Computed values

r²SCAN gives cubic Cr₃Ge [Pm-3n, No. 223] a plasma frequency ωp of 2.73 eV, a square root of the mean-square Fermi velocity of 2.46 ×10⁵ m/s and an interconnect figure of merit ρλ of 16.6 ×10⁻¹⁶ Ω m².
r²SCAN predicts that orthorhombic YSc₂Ru [Immm, No. 71] has a plasma frequency ωp of 3.44 eV, a square root of the mean-square Fermi velocity of 3.36 ×10⁵ m/s, an interconnect figure of merit ρλ of 14.8 ×10⁻¹⁶ Ω m², a lowest plasma frequency ωp of 2.69 eV, a Drude plasma energy (maximum over directions) of 3.79 eV and a ρλ product along the best axis of 12.0 ×10⁻¹⁶ Ω m².
r²SCAN predicts that monoclinic Y₃Pd₂Ge₄ [C2/m, No. 12] has a plasma frequency ωp of 3.09 eV, a square root of the mean-square Fermi velocity of 4.81 ×10⁵ m/s, an interconnect figure of merit ρλ of 25.8 ×10⁻¹⁶ Ω m², a lowest plasma frequency ωp of 2.01 eV, a Drude plasma energy (maximum over directions) of 3.72 eV and a ρλ product along the best axis of 18.7 ×10⁻¹⁶ Ω m².
r²SCAN predicts that Ba3Pt3Zn [Cmcm] has a plasma frequency ωp of 2.60 eV, a square root of the mean-square Fermi velocity of 3.55 ×10⁵ m/s, an interconnect figure of merit ρλ of 27.7 ×10⁻¹⁶ Ω m², a lowest plasma frequency ωp of 1.89 eV, a Drude plasma energy (maximum over directions) of 2.99 eV and a ρλ product along the best axis of 21.3 ×10⁻¹⁶ Ω m².